Computed values

ScRhPtIn (I-4m2), (100) surface, 10.7 Å film
functional: DFT-r2SCAN
workfunction: 3.97 eV

Hf4BiAsP2(11-20) surface (No. 187), slab thickness = 3.7 Å
functional: DFT-HSE06
workfunction: 4.51 eV